amorphous Ga-Zn oxide (Ga:Zn = 1:5), Ga atom (bonded to 4 O; 3.77 Å from the defect) at interstitial H (charge -1; as H on metal; nearest metals Zn at 1.7 Å, Zn at 2.0 Å, Zn at 2.4 Å, Zn at 2.5 Å and Zn at 2.9 Å) by DFT-r2SCAN (remark: not checked against measurements; a learned potential made the glass; usually not the lowest form at this charge; without the cell's charged background, about 0.2 eV higher per unit of positive charge; with the core hole its sign may differ) -> initial-state Ga 1s binding energy relative to the average for gallium in the defect-free film -0.08 eV, change in the atom's initial-state Ga 1s binding energy on introducing the defect -0.18 eV
wurtzite AlN (P63mc), B on Al's site by DFT-HSE06 -> emission bandwidth at 300 K for electron capture by a center of charge +1 0.76 eV
quartz-type germania, (P_Ge + V_Ge) complex, charge -1, C1 symmetry, local vibrational mode: the 3rd highest of 6 found about its light atoms, in a phonon gap by RPBE at r2SCAN's lattice (remark: its lab check passed, but had no case like this; further local modes may be missing) -> harmonic wavenumber 651 cm-1
bare buckled-dimer Si(100)-p(2×2) + Br (13.5 nm⁻²), recoil ejection of Si2Br5 from the surface, center-of-mass impulse on Si2Br5 along the outward normal, with its Si atom 3.48 Å below the highest atom and 1 Si-Si bond to the substrate, cell area 1.18 nm², T = 0 K by DFT-r2SCAN -> length of its Si-Si bond to the surface (before the kick) 2.46 Å, Si-Si bond length within the group (before the kick) 2.40 Å, mean Si-Br bond length within the group before the kick 2.22 angstrom, pre-recoil total Bader charge of the fragment -0.02 e
hydroxylated rutile SnO2(110) with 4.7 terminal OH and 4.7 μ-OH per nm², reaction O-Sn(iPr)(NMe2)2* + H2O → O-Sn(iPr)(NMe2)(OH)* + HNMe2 (co-reactant's ligand exchange; following O-H* + Sn(iPr)(NMe2)3 → O-Sn(iPr)(NMe2)2* + HNMe2; the grafted Sn is bonded to one O of the surface), in-plane supercell area 1.29 nm² by r2SCAN+rVV10 (remark: other bonds change too; sensitive to the slab's thickness) -> formed Sn-O bond length in the final state (FS) 1.96 angstrom
Si vacancy with added H near the interface of SiO2 on 4H-SiC(11-20), interface 1, depth 2.3 Å on the 4H-SiC side by DFT-HSE06 (remark: one site in one model; shallow levels aren't counted; the passivant doesn't stay bonded at the defect; the defect moves or rebonds away from this site; its rebonding leaves an atom further out short of a bond; its depth differs with its charge) -> stable charge state q at EF = EV (4H-SiC) 2 e, equilibrium charge state at EF = EC in 4H-SiC -3 e
a-Ga-Zn-O (cation ratio Ga:Zn = 1:1), O atom (bonded to 2 Ga and 2 Zn; 2.74 Å from the defect) at an O vacancy holding two H (charge 0; as two H on metals; the missing O was bonded to 2 Ga and 1 Zn; nearest metals Ga at 1.8 Å, Ga at 2.1 Å, Zn at 2.1 Å, Ga at 3.5 Å and Zn at 3.7 Å) by DFT-r2SCAN (remark: such values missed their lab check; a learned potential made the glass) -> ¹⁷O C_Q 2.63 MHz, asymmetry ηQ of the quadrupole coupling tensor 0.15
a single Mn adatom on Cu(110) by r2SCAN+rVV10 (remark: this method missed its lab check on metal adatoms) -> E_ads (vs. isolated atom, negative = bound) -3.096 eV